Calculated properties

formula & space group & case & functional & result \\
\hline
BaTiS3 & P4mm & - & DFT-PBEsol & Voigt–Reuss–Hill shear modulus 37.07 GPa; VRH Young's modulus 94.54 GPa; C11 139.1 GPa; C12 51.54 GPa; C13 46.35 GPa; C33 84.58 GPa \\
CaLaY2Te4 & Imma & Imma order with 62% unlike pairs & PET-OMat-S (machine-learned potential) & Voigt–Reuss–Hill shear modulus 21.50 GPa; VRH Young's modulus 56.62 GPa; highest Γ-point phonon frequency of the simulation cell 167.7 1/cm; energy relative to the P2/m ordering 18.92 meV per atom; Poisson's ratio (Voigt–Reuss–Hill average) 0.317; longitudinal wave velocity of the polycrystalline aggregate 3.734 km s⁻¹ \\